Calculated properties

DFT (r2SCAN) gives tetragonal Nb2HfSi2(100) surface [P4/mbm, #127] (film 6.8 angstroms in thickness) an electron work function of 4.09 eV.
DFT (LDA) gives tetragonal Mo4V3(100) surface [I4/mmm, #139] (film 6.1 angstroms in thickness) an electron work function of 4.37 eV.